DFT results

compound	symmetry	case	theory	result
orthorhombic Hf3ZrCN3	Pmm2	neutral vacancy on the N sublattice (site 2 of 3), calculated in a cell of 32 atoms	DFT (r2SCAN)	density of states within about 0.4 eV of the Fermi level 0.282 states/eV per atom
trigonal TaMoN2	P-3m1	-	DFT (PBE)	density of states within about 0.2 eV of the Fermi level 0.404 states/eV per atom; mean Fermi velocity 5.991 10⁵ m/s
orthorhombic CoNiCu	Imm2	(010) slab, slab thickness = 8.8 Å	PET-OMat-S (machine-learned potential)	surface energy 2.17 J/m²
4H-ZnS	P63mc	(10-10) surface, 13.3 Å film	DFT (PBE)	surface energy 0.52 J/m²